Formula & Symmetry & System & Theory & Remark & Result \\
\hline
the aqueous oxidation of the Si-H bond of SiH(SiH3)2-H (a cluster model of silicon) by HOCl & - & 3 further explicit waters, etchant at 1 mol/L, one-step oxidation & ωB97M-V/SMD//B3LYP-D4 & this method missed its lab check; only the oxidant's O transfer was searched, and its Cl transfer may be much faster & log10 of the reaction rate per bond in 1/s from the Eyring equation at 25 °C with 1 M etchant -11.9; decimal logarithm of the second-order Eyring rate coefficient per bond in dm³ mol⁻¹ s⁻¹ at 25 °C and infinite dilution -11.9 \\
bare monoclinic HfO2(-111) & - & band of the torsion of CH3 bonded to N (mixed with the skeletal bend at N bonded to two C and Hf; the 2nd highest in wavenumber of 3 such; one mode per cell) at the reacting site after the step SiMe2(NMe2)2 → SiMe2(NMe2)* + NMe2*, 1.3 nm² cell & r2SCAN+rVV10 & not checked against measurements; the product may have lower forms & out-of-plane IR intensity per cell 1.1 km/mol \\
wurtzite ZnO & P63mc & Cu on Zn's site next to In on Zn's site, in its lowest form at each charge & HSEsol & not checked against measurements & P_min (q = 0), lowest principal value of the elastic dipole tensor P_ij (P > 0 for expansion) 5.0 eV; middle principal value of the elastic dipole tensor P_ij at q = 0 (positive = expands the crystal) 8.0 eV; P_1 in the 0 charge state (elastic dipole principal values ordered P_1 ≥ P_2 ≥ P_3, positive for dilatation of the crystal) 9.5 eV \\
protolytic elimination of HCl from WO2Cl2 + CH3CH2OH to form WO2(CH3CH2O)Cl in the gas phase & - & - & PBE0-D3(BJ)//ωB97X-D3(BJ) & the same calculation in ωB97M-V missed its lab check on transition metals' reaction enthalpies & enthalpy change of the reaction at 298 K -2.3 kJ/mol \\
Ti-doped polar orthorhombic Hf0.5Zr0.5O2 (Pca2₁) with Ti on 12.5% of cation sites & - & (111) film, -2% biaxial strain, one Hf14Zr14Ti4O64 SQS & r2SCAN+rVV10 & - & ECN(Ti) 6.3; average bond length of Ti 2.016 Å; ECN(Hf) 6.8; average bond length of Hf 2.114 Å; ECN(Zr) 6.7; average bond length of Zr 2.127 Å \\
CH3CHCH2N(CH3)CH3 adsorbed on Al-terminated Ni2Al3(10-11) & - & - & r2SCAN+rVV10//rev-vdW-DF2 & the same calculation in rev-vdW-DF2 missed its lab check & formation energy taking CH4(g), NH3(g) and H2(g) as reference states 2.88 eV \\
additional Cl adatom on Al/Co-terminated CoAl(110) already covered with 7.7 Cl per nm² & - & slab area 0.91 × 10⁻¹⁴ cm² per cell & rev-vdW-DF2 & - & shortest interfacial Cl–Co bond, adsorbate Cl to surface Co 2.32 Å; shortest interfacial Cl–Al bond, adsorbate Cl to surface Al 2.51 Å \\
TiSi2 growth on silicon-terminated C49-TiSi2(021) (indexed with a < c < b) by thermal ALD with sequential Ti(C6H6)2 and SiH3CH3 pulses & - & doses: 10 Pa for 2 s then 100 Pa for 10 s, with 5 s purges & a mean-field microkinetic model on RPBE//rev-vdW-DF2 (worse than guessing on published processes) & this model missed its lab check; growth from the precursor alone may be false; the model has no sink for the precursor's carbon, so any that stays limits growth; no growth of TiSi2; that may be false, as this functional puts deposition too far uphill & net per-cycle Si growth at 100 °C 0.00 atoms/nm²; net per-cycle Ti growth at 100 °C 0.00 atoms/nm²; net per-cycle Si growth at 200 °C 0.00 atoms/nm²; net per-cycle Ti growth at 200 °C 0.00 atoms/nm²; net per-cycle Si growth at 300 °C 0.0052 atoms/nm²; net per-cycle Ti growth at 300 °C 0.00 atoms/nm² \\